First-principles data

TiPdZn2 (P4/mmm), +1.6% biaxial strain in the (100) plane by GGA-PBEsol => density of electronic states g(E) within roughly 0.2 eV on either side of the Fermi level 0.834 states/eV per atom, mean Fermi velocity ⟨v_F⟩ 3.478 10⁵ m/s, energy difference ΔE with respect to the unstrained lattice 1.806 meV atom⁻¹, mean in-plane stress σ_∥ (positive = tensile) 1.222 GPa
cubic double perovskite strontium chromium rhenium oxide by GGA-PBEsol (remark: doubtful) => density of electronic states g(E) within roughly 0.2 eV on either side of the Fermi level 0.524 states/eV per atom
CeLaH6 (R-3m), biaxial ε_∥ = -2.4%, (11-20) plane by GGA-PBEsol (remark: doubtful) => density of electronic states g(E) within roughly 0.2 eV on either side of the Fermi level 0.894 states/eV per atom
AlB2-type niobium diboride (P6/mmm), under uniaxial strain of +1.5% in the [1-100] direction, other dimensions fixed by GGA-PBE => density of electronic states g(E) within roughly 0.2 eV on either side of the Fermi level 0.343 states/eV per atom, mean Fermi velocity ⟨v_F⟩ 8.046 10⁵ m/s, energy difference ΔE with respect to the unstrained lattice 3.840 meV atom⁻¹, uniaxial stress (tension positive) 8.459 GPa
In2PSb (R3m), ε_[0001] = +1.5%, uniaxial by vdW-DF-cx => density of electronic states g(E) within roughly 0.2 eV on either side of the Fermi level 0.052 states/eV per atom, energy difference ΔE with respect to the unstrained lattice 1.676 meV atom⁻¹, uniaxial stress (tension positive) 1.164 GPa
Nb2CN (Pmmn) by PW91 => density of electronic states g(E) within roughly 0.2 eV on either side of the Fermi level 0.416 states/eV per atom
Sc4CdPb (P-6m2) by LDA => density of electronic states g(E) within roughly 0.2 eV on either side of the Fermi level 1.420 states/eV per atom
Ge, sheet by GGA-PBE => density of electronic states g(E) within roughly 0.2 eV on either side of the Fermi level 0.148 states/eV per atom, in-plane ⟨Y_2D⟩ 50.16 N/m